Formula	Space group	System	Functional	Result	experimental value
Mn6Ni4Zn3	I-43m	-	PBE	lattice constant a 8.837 Å	-
ZnCdS2	P3m1	-	PBEsol	lattice constant a 3.940 Å; lattice constant c 6.534 Å; density 4.573 g/cm³; mean distance to the nearest neighbour 2.374 Å	-
HgCd4S2Te3	Cm	(100) biaxial strain, ε = +2%	PBE	lattice constant a 14.89 Å; lattice constant b 4.593 Å; lattice constant c 11.22 Å; density 5.584 g/cm³; mean distance to the nearest neighbour 2.675 Å; shortest distance from Hg to its first shell of neighbours 2.701 Å	-
BiLiTeO6	Imma	-	r2SCAN	lattice constant a 7.281 Å; lattice constant b 7.340 Å; lattice constant c 10.39 Å; density 5.260 g/cm³; mean distance to the nearest neighbour 2.008 Å; shortest distance from O to its first shell of neighbours 1.910 Å	-
In2PAs	P-4m2	(001) biaxial strain, ε = +3%	PBE	lattice constant a 4.420 Å; lattice constant c 5.873 Å; density 4.855 g/cm³; mean distance to the nearest neighbour 2.639 Å; shortest distance from In to its first shell of neighbours 2.625 Å; longest distance from In to its first shell of neighbours 2.682 Å	-
AlGaIn2O6	Cm	(001) biaxial strain, ε = -1%	PBEsol	lattice constant a 12.15 Å; lattice constant b 3.168 Å; lattice constant c 5.980 Å; density 6.132 g/cm³; mean distance to the nearest neighbour 1.912 Å; shortest distance from In to its first shell of neighbours 2.017 Å	-
GaIn3Se4	P3m1	-	PBE+D3(BJ)	lattice constant a 3.962 Å; lattice constant c 16.60 Å; density 5.372 g/cm³; mean distance to the nearest neighbour 2.616 Å; shortest distance from Se to its first shell of neighbours 2.539 Å; longest distance from Se to its first shell of neighbours 2.646 Å	-
AlB7N8	Cm	-	r²SCAN+D3(BJ)	lattice constant a 14.32 Å; lattice constant b 2.557 Å; lattice constant c 8.827 Å; density 2.333 g/cm³; mean distance to the nearest neighbour 1.457 Å; β of the conventional cell 109.0 °	-
WTiGe	P-62m	-	r2SCAN	lattice constant a 7.028 Å; lattice constant c 3.306 Å; density 10.72 g/cm³; mean distance to the nearest neighbour 2.592 Å; shortest distance from W to its first shell of neighbours 2.495 Å; longest distance from W to its first shell of neighbours 2.612 Å	-
CoAl	P213	-	PBEsol	lattice constant a 4.545 Å; density 6.080 g/cm³; mean distance to the nearest neighbour 2.360 Å; shortest distance from Al to its first shell of neighbours 2.360 Å; longest distance from Al to its first shell of neighbours 2.812 Å	CoAl (B2, Pm-3m): density 6.14 g/cm³ (from lattice parameters)
Sc2O3	R-3c	at 6 GPa	PBEsol	lattice constant a 5.281 Å; lattice constant c 13.94 Å; density 4.081 g/cm³; mean distance to the nearest neighbour 2.039 Å; shortest distance from Sc to its first shell of neighbours 2.039 Å; longest distance from Sc to its first shell of neighbours 2.166 Å	Sc2O3 (Ia-3) at ambient pressure: density 3.864 g/cm³ (powder, given as specific gravity)
Zn3MgO4	P-4m2	-	PBEsol	lattice constant a 3.232 Å; lattice constant c 9.028 Å; density 5.007 g/cm³; mean distance to the nearest neighbour 1.970 Å; shortest distance from O to its first shell of neighbours 1.967 Å; longest distance from O to its first shell of neighbours 1.975 Å	-